An Ir-on-Ge substitution in α-quartz GeO2 [P3_121] was studied in DD-RSH-CAM (remark: this charge state isn't settled), where its distance between Ir and its nearest neighbor O in the +3 charge state equals 1.62 Å, its Ir off-site displacement, q = +3 equals 0.20 Å, its distance between Ir and its nearest neighbor O in the +2 charge state equals 1.66 Å, its Ir off-site displacement, q = +2 equals 0.28 Å, its distance between Ir and its nearest neighbor O in the +1 charge state equals 1.76 Å and its Ir off-site displacement, q = +1 equals 0.29 Å.

Ir on Bi's site in Aurivillius-phase SrBi2Ta2O9 [Cmc21] was studied in r²SCAN, where its distance between Ir and its nearest neighbor O in the +6 charge state equals 1.72 Å, its Ir off-site displacement, q = +6 equals 1.28 Å, its distance between Ir and its nearest neighbor O in the +2 charge state equals 1.89 Å, its Ir off-site displacement, q = +2 equals 0.48 Å, its distance between Ir and its nearest neighbor O in the +1 charge state equals 1.94 Å and its Ir off-site displacement, q = +1 equals 0.46 Å.